DFT-r2SCAN run on Sn2Pd6B (space group Fm-3m) finished: shear modulus G = 30 GPa, Young's modulus E = 84 GPa
PBE0 run on YLuLi2O4 (space group I-4m2) finished: net magnetic moment μ = 0.00 μB per atom
DFT-r2SCAN run on Zn12ScLa11Si12 (space group R32) finished: shear modulus G = 60 GPa, Young's modulus E = 144 GPa
DFT-r2SCAN run on Heusler Ni2LiGe (space group Fm-3m) finished: bulk modulus B_0 = 148 GPa
r2SCAN+U+rVV10 run on Ni9Li4O11 (space group R-3m) finished: formation energy from the elements = -1.40 eV/atom
DFT-r2SCAN run on CrHgO4 (space group Pmn21) finished: net magnetic moment μ = 0.00 μB per atom
the study of a defect (r2SCAN+rVV10, against HSE06's band edges) run on Al5GaSb2As4 (space group P-4m2), H_i finished: energy of formation of the defect with the Fermi energy at the gap centre, in the growth limit that favours it = 1.51 eV
r2SCAN+rVV10 run on CoFeTa2SiSb (space group Pmn21) finished: ρ_calc = 10.96 g cm⁻³, ΔE vs. competing phases = 69 meV per atom, cohesive energy (E_coh) = 6.08 eV/atom
DFT-r2SCAN run on Mn2CoSn3 (space group Cmmm), (010) surface finished: WF = 4.28 eV
r2SCAN+rVV10 run on Cd2GeTe4 (space group I-4), Cu_i finished: E_bind (single Cu interstitial) = -0.53 eV, lattice volume expansion due to a single copper interstitial = 19.1 Å^3, change in total magnetic moment of the cell on adding one Cu atom = 0.00 μB
DFT-r2SCAN run on Sr3Pd2 (space group P63/mmc), (0001) surface finished: E_vac − E_VBM = 2.32 eV
DFT-r2SCAN run on Nb4O11 (space group P1) finished: self-trapped hole level depth = 2.15 eV, hole self-trapping energy = 1.25 eV
DFT-r2SCAN run on RaMn4FeGe2Sb (space group P4/mmm) (remark: the magnetic order is undecided) finished: maximum local magnetic moment = 3.66 μB, saturation magnetization = 0.00 T, magnitude of the spin polarization at the Fermi level = 0.00 %, energy by which FM order is favored over the best competing order = -3 meV per magnetic atom
r2SCAN+D4 run on V6MoSe14 (space group R3) finished: energy per unit area required to peel a layer from the bulk = 18.8 meV/Å^2
DFT-r2SCAN run on Sc2S3 (space group Pnma) finished: shear modulus G = 49 GPa, Young's modulus E = 124 GPa
DFT-HSE06 run on Al4Zn7Cd3Se15 (space group P1) finished: theoretical band gap E_g = 2.55 eV
r2SCANh run on Ta7Li4TeO22 (space group R-3) finished: theoretical band gap E_g = 2.67 eV
DFT-HSE06 run on V2CrGaO6 (space group R3) finished: average volume per atom = 9.9 Å³ per atom
r2SCAN+rVV10 run on Nb5Ge3C (space group P63/mcm) finished: shear modulus G = 116 GPa, Young's modulus E = 291 GPa
DFT-r2SCAN run on W3Ba4S7 (space group Fm-3m), (100)-oriented surface finished: E_surf = 0.31 J/m²
DFT-HSE06 run on GaPd2NaSe4 (space group I-42d) finished: theoretical band gap E_g = 1.63 eV
DFT-PBEsol run on Pt5TiSi (space group P4/mmm), neutral Vac_Pt, Pt-rich conditions finished: E_form = 1.83 eV
DFT-HSE06 run on NaKCsPO4 (space group P213) finished: theoretical smallest direct gap = 5.75 eV
DFT-r2SCAN run on Nb3La2Si4 (space group Pnma) finished: shear modulus G = 75 GPa, Young's modulus E = 187 GPa
DFT-r2SCAN run on CuLaGe3 (space group P2/m) finished: formation energy from the elements = -0.50 eV/atom
DFT-r2SCAN run on GaTaO4 (space group I41md), (100) surface finished: adsorption energy of intact CH4 (r²SCAN) = -0.28 eV
DFT-r2SCAN run on Be4GeSi3N8 (space group P1) finished: net magnetic moment μ = 0.00 μB per atom
DFT-r2SCAN run on AlRh2B2 (space group Cmmm), neutral Vac_Al finished: change in net spin moment caused by a single vacancy = 0.00 μB
DFT-r2SCAN run on Mo2W4LaN9 (space group Amm2), He_i finished: E_bind (single He interstitial) = -0.36 eV, lattice volume expansion due to a single helium interstitial = 1.3 Å^3, change in total magnetic moment of the cell on adding one He atom = 0.00 μB
DFT-r2SCAN run on MgPbO3 (space group R3c) finished: average volume per atom = 12.1 Å³ per atom
DFT-r2SCAN run on Ru4VGe3 (space group Im-3m) finished: average volume per atom = 13.5 Å³ per atom
DFT-PBEsol run on KSiTe2 (space group P-421c) finished: average volume per atom = 36.4 Å³ per atom